First-principles data

Q: What does DFT-HSE06 give for a Co dopant on an Al site (CoAl) (site 3 of 3) in FeAl6 in Cmcm, no. 63 (on 1 of 24 sublattice sites)?
A: The ΔE_sub is 0.68 eV.

Task: estimate the DFT-HSE06 result for CoNi3Pt4 in P1 (remark: doubtful: it includes the strain energy of another functional's geometry).
Answer: ΔE_mix vs. C2/m NiPt and C2/m CoPt -17.37 meV per atom

Q: What does DFT-PBEsol give for the (100) surface of Hg3SeTe2 in I-4m2 (9.1 Å film)?
A: The conduction band minimum below the vacuum level is 4.49 eV.

Q: What does PBEsol+DMFT give for a (0001)-oriented surface of RhPt4 in R-3m, no. 166 (film 11.2 angstroms in thickness)?
A: The largest local d moment surviving at long times in the paramagnet is 0.283 μB, the largest instantaneous d-shell moment m_inst is 1.328 μB and the mass enhancement m*/m is 1.095.

Task: estimate the DFT-PBEsol result for an Al dopant on a B site (AlB) (next to 1 B and 8 Fe) in Fe6B2Ge in Immm, no. 71 (on 1 of 8 sublattice sites).
Answer: near-Fermi-level density of states (DOS, window half-width ≈ 0.4 eV) 0.919 states/eV per atom, spin polarization around the Fermi energy -31.82 %, total magnetic moment per cell 40.62 μB and largest atomic spin magnetic moment 2.129 μB

Q: What does rev-vdW-DF2 give for a (10-10)-oriented surface of Li4SrBi2 in R-3m, no. 166 (film 6.9 angstroms in thickness)?
A: The ionization energy is 3.29 eV.

Task: estimate the TM result for ScPtIn2 in I4/mmm, no. 139 (remark: doubtful: it includes the strain energy of another functional's geometry).
Answer: E_form -0.62 eV per atom

Task: estimate the DFT (LDA) result for a neutral Hg vacancy in Tl2HgSiTe4 in I-42m (32-atom cell) (remark: doubtful: the moment doesn't fit the electron count, so bands are partly filled on this k-mesh).
Answer: calculated width of the largest electronic gap close to EF 0.557 eV and calculated energy gap between occupied and unoccupied states 0.000 eV

Task: estimate the DFT-PBEsol result for a P dopant on a S site (PS) in Cd4MnS4Se in I-4, no. 82 (dopant: P, 25%).
Answer: total magnetic moment per cell 4 μB and largest atomic spin magnetic moment 3.477 μB

Task: estimate the DFT-PBEsol result for the (010) surface of YZr5N6 in C2/m (14.6 Å film).
Answer: calculated bandgap 0.00 eV

Task: estimate the PET-OMat-S (machine-learned potential) result for AgCu15Al4 in P4/mmm, no. 123.
Answer: Hill shear modulus 45.34 GPa, polycrystalline Young's modulus (Hill) 121.5 GPa, C11 153.8 GPa, C12 112.8 GPa, C13 112.7 GPa and C33 152.7 GPa

Task: estimate the DFT-r2SCAN result for a Ba dopant on a La site (BaLa) (next to 2 Si and 4 Te) in La5SiTe4 in I4/m, no. 87 (on 1 of 20 sublattice sites).
Answer: near-Fermi-level density of states (DOS, window half-width ≈ 0.4 eV) 0.525 states/eV per atom

Task: estimate the r2SCAN+D3(BJ) result for a (100)-oriented surface of In3Al2N2P3 in Imm2, no. 44 (film 5.6 angstroms in thickness).
Answer: ionization energy 5.09 eV

Task: estimate the HSE06+D3 result for a two-dimensional structure of In2TeSe in P63mc, no. 186 (2-layer).
Answer: average nearest-neighbor distance ⟨dNN⟩ 2.739 Å, thickness t measured between outermost atomic centres 14.27 Å and average interlayer spacing 8.869 Å

Task: estimate the DFT (LDA) result for a Br dopant on a S site (BrS) (site 2 of 2) in SeS in P212121, no. 19 (on 1 of 16 sublattice sites).
Answer: total magnetic moment per cell 1 μB and largest atomic spin magnetic moment 0.561 μB

Q: What does MACE-MPA-0 (machine-learned potential) give for a (110)-oriented surface of Ce2Si7 in Cmmm, no. 65 (film 5.7 angstroms in thickness)?
A: The surface formation energy is 0.98 J/m2.